First-principles data

| formula | case | functional | remark | C_Q(¹¹⁵In) [MHz] | quadrupolar asymmetry parameter η_Q |
|---|---|---|---|---|---|
| underdense amorphous InGaZnO4 of density 5.24 g/cm³ | In atom (bonded to 5 O and 1 H; to 5 O without the defect; 1.94 Å from the defect) at an O vacancy holding one H (charge +1; as H on metal; the missing O was bonded to 1 In, 1 Ga and 1 Zn; nearest metals Zn at 1.8 Å, In at 2.0 Å, Ga at 2.8 Å, Zn at 3.0 Å and Zn at 3.3 Å) | r2SCAN meta-GGA | such values missed their lab check, which had only other elements; a learned potential made the glass; the structure isn't a minimum in HSE06 | -185 | 0.47 |